{"formula": "Zr₄C₂AsS", "sg": "#187", "xc": "r2SCAN meta-GGA", "formation energy [eV/atom]": -1.34}
{"formula": "rhombohedral perovskite LaAlO₃", "xc": "r2SCAN shifted to the HSE06 gap", "onset of direct absorption at 1 per μm [eV]": 5.81, "calculated onset above band gap [eV]": 0.50, "onset of direct absorption at 10 per μm [eV]": 6.16, "direct absorption at 589 nm [per μm]": 0.00, "efficiency of an ideal solar cell 0.5 μm thick by direct absorption [%]": 0.0}
{"formula": "Mg₃Au₄Al", "sg": "#123", "xc": "r2SCAN meta-GGA", "states at the Fermi level [per eV per atom]": 0.26}
{"formula": "YTiIr", "sg": "#129", "xc": "r2SCAN meta-GGA", "states at the Fermi level per eV per atom of its element (Y 4d)": 1.45, "states at the Fermi level per eV per atom of its element (Ti 3d)": 1.42, "states at the Fermi level per eV per atom of its element (Ir 5d)": 0.29}
{"formula": "K₃AgAu₂Cl₉", "sg": "#164", "xc": "r2SCAN+rVV10", "mean Bader basin volume (K) [Å³]": 23.2, "mean Bader basin volume (Ag) [Å³]": 15.9, "mean Bader basin volume (Au) [Å³]": 17.4, "mean Bader basin volume (Cl) [Å³]": 29.2}
{"formula": "MnAg3Zn4", "sg": "P4/mmm", "xc": "r2SCAN meta-GGA", "volume [Å³/atom]": 15.3}
{"formula": "LuInBr₆", "sg": "#5", "xc": "HSE06 hybrid DFT", "calculated least direct gap [eV]": 3.82, "calculated band gap with spin-orbit coupling [eV]": 3.70}
{"formula": "Ba5SrAs4", "sg": "Immm", "xc": "r2SCAN+rVV10", "bulk modulus [GPa]": 29}
{"formula": "Ba(SCN)Cl", "sg": "#11", "xc": "r2SCAN meta-GGA", "field gradient Vzz (N) [×10²¹ V/m²]": -4.26, "field gradient's asymmetry (N)": 0.05, "quadrupole coupling size (N) [MHz]": 2.11, "highest NQR line (N) [MHz]": 1.61, "field gradient Vzz (S) [×10²¹ V/m²]": 21.5, "field gradient's asymmetry (S)": 0.00}
{"formula": "Nb₄InB₂As", "sg": "#187", "xc": "r2SCAN meta-GGA", "interband ε2 (3 eV)": 16, "interband ε2 (5 eV)": 14}
{"formula": "tetragonal Mn₂B", "sg": "#140", "xc": "r2SCAN meta-GGA", "magnetic moment [μB/atom]": 0.02}
{"formula": "SrCu₃Mn₄O₁₂", "sg": "#204", "xc": "r2SCAN+U", "bulk over shear modulus": 1.65, "longitudinal sound speed [km/s]": 8.00, "transverse sound speed [km/s]": 4.63, "mean sound speed [km/s]": 5.14, "Debye temperature [K]": 722, "minimum lattice thermal conductivity [W/(m K)]": 2.1}
{"formula": "Li₂MnBr₅", "sg": "#8", "xc": "r2SCAN+U+rVV10", "nearest neighbours (Mn–Br) [Å]": 2.46, "nearest neighbours (Li–Br) [Å]": 2.58}
{"formula": "Na₂Cr₂O₇", "sg": "#2", "xc": "r2SCAN meta-GGA", "mean Bader basin volume (Na) [Å³]": 8.7, "mean Bader basin volume (Cr) [Å³]": 7.3, "mean Bader basin volume (O) [Å³]": 17.7}
{"formula": "Ce₂Np₂N₇", "sg": "#227", "xc": "r2SCAN shifted to the HSE06 gap", "refractive index at long wavelengths": 3.25, "electronic permittivity": 10.6, "refractive index at 589 nm": 3.83, "onset of direct absorption at 1 per μm [eV]": 2.01, "calculated onset above band gap [eV]": 0.39, "onset of direct absorption at 10 per μm [eV]": 2.63}
{"formula": "HgAu₂Se₂", "sg": "#12", "xc": "r2SCAN+rVV10", "calculated least direct gap [eV]": 1.55, "calculated band gap with spin-orbit coupling [eV]": 1.49}
{"formula": "HfTaB4", "sg": "Immm", "xc": "r2SCAN meta-GGA", "states at the Fermi level [per eV per atom]": 0.21}
{"formula": "orthoferrite EuFeO₃", "xc": "r2SCAN+U", "bulk over shear modulus": 2.20, "longitudinal sound speed [km/s]": 6.35, "transverse sound speed [km/s]": 3.37, "mean sound speed [km/s]": 3.77, "Debye temperature [K]": 496, "minimum lattice thermal conductivity [W/(m K)]": 1.4}
{"formula": "La₅Se₅S", "sg": "#12", "xc": "r2SCAN+rVV10", "shear modulus [GPa]": 30.5, "Young's modulus [GPa]": 78.6, "Poisson ratio": 0.29, "density [g/cm³]": 5.68, "hydrostatic bulk modulus [GPa]": 62.0, "universal anisotropy index": 2.3}
{"formula": "Pd₂Se₃", "sg": "#63", "xc": "r2SCAN+rVV10", "calculated band gap [eV]": 0.31}
{"formula": "YbGeTeO₆", "sg": "#149", "xc": "r2SCAN meta-GGA", "calculated band gap [eV]": 0.00}
{"formula": "CsHP₂O₆", "sg": "#2", "xc": "r2SCAN meta-GGA", "effective density of valence states at 300 K [per cm³]": 2.8e+21, "distance to the next valence band [eV]": 0.03}
{"formula": "AgCoAsO4", "sg": "I-4", "xc": "r2SCAN+U", "site moments (Co) [μB]": 2.53, "site moments (O) [μB]": 0.04}
{"formula": "NaLiInF₅", "sg": "#15", "xc": "r2SCAN meta-GGA", "mean Bader charge (Na) [e]": 0.92, "mean Bader charge (Li) [e]": 0.91, "mean Bader charge (In) [e]": 2.20, "mean Bader charge (F) [e]": -0.81}
{"formula": "Ti₃NbPd₁₂", "sg": "#123", "xc": "r2SCAN meta-GGA", "mean Bader basin volume (Ti) [Å³]": 9.7, "mean Bader basin volume (Nb) [Å³]": 12.8, "mean Bader basin volume (Pd) [Å³]": 16.4}
{"formula": "Ca5Al2P6", "sg": "Pbam", "xc": "r2SCAN meta-GGA", "bulk over shear modulus": 1.42, "longitudinal sound speed [km/s]": 6.90, "transverse sound speed [km/s]": 4.16, "mean sound speed [km/s]": 4.60, "Debye temperature [K]": 489, "minimum lattice thermal conductivity [W/(m K)]": 1.1}
{"formula": "BaPtGe₂", "sg": "#63", "xc": "r2SCAN meta-GGA", "states at the Fermi level [per eV per atom]": 0.52}
{"formula": "Ca₆Bi₃P", "sg": "#12", "xc": "r2SCAN+rVV10", "electron density of states mass [m_e]": 0.17, "effective density of conduction states at 300 K [per cm³]": 1.7e+18, "distance to the next conduction band [eV]": 0.40, "hole mass [m_e]": 2.4, "hole density of states mass [m_e]": 6.1, "effective density of valence states at 300 K [per cm³]": 3.7e+20}
{"formula": "BaPd₃Zn₂", "sg": "#191", "xc": "r2SCAN meta-GGA", "shear modulus [GPa]": 44.5, "Young's modulus [GPa]": 116, "Poisson ratio": 0.30, "density [g/cm³]": 8.58, "hydrostatic bulk modulus [GPa]": 96.7, "universal anisotropy index": 0.04}
{"formula": "PuHSe", "sg": "P-6m2", "xc": "r2SCAN meta-GGA", "permittivity at 633 nm (ε1)": 7.8, "permittivity at 633 nm (ε2)": 1.5}
{"formula": "Sr₃GaAlSn₂", "sg": "#44", "xc": "r2SCAN meta-GGA", "volume [Å³/atom]": 31.4}
{"formula": "RhPtAuIn", "sg": "#47", "xc": "r2SCAN meta-GGA", "mean Bader charge (Rh) [e]": -0.16, "mean Bader charge (Pt) [e]": -0.52, "mean Bader charge (Au) [e]": -0.32, "mean Bader charge (In) [e]": 1.00}